DFT results

Compound	Space group	Case	Method	Remark	Common logarithm of the basal-plane net-transport diffusivity (not the tracer value) of palladium in cm²/s at 100 °C	Common logarithm of the basal-plane net-transport diffusivity (not the tracer value) of palladium in cm²/s at 300 °C	Common logarithm of the basal-plane net-transport diffusivity (not the tracer value) of palladium in cm²/s at 400 °C	D0 of Pd for net transport (not tracer), ⟂ c [cm²/s]
Pd2Si	#189	stoichiometric crystal	r²SCAN + transition-state theory with r²SCAN vibrations	this method missed its lab check on diffusion in compounds; the vibrations may not be converged with the k-points; the crystal distorts easily, so it may depend on the cell; may be far off, as the crystal is nearly unstable; a lower path may exist	-18.2	-14.0	-12.7	3e-06